Computed values

With r²SCAN, we obtain for Mn2NbGa [No. 123] a Mn-3d N(E_F) per eV per Mn atom of 0.73, a Nb-4d N(E_F) per eV per Nb atom of 0.34, a Ga-4s N(E_F) per eV per Ga atom of 0.036 and a Ga-4p N(E_F) per eV per Ga atom of 0.32.